First-principles data

Task: estimate the HSE06 result for Ti at an interstitial site (Ti_i) in GaN (at the global minimum of its migration energy profile) (remark: not checked against measurements).
Answer: relaxation volume ΔV_rel of the +3 charge state, Fermi energy at the valence band edge 16.4 Å³ and relaxation volume ΔV_rel of the +3 charge state, Fermi energy at the conduction band edge 34.7 Å³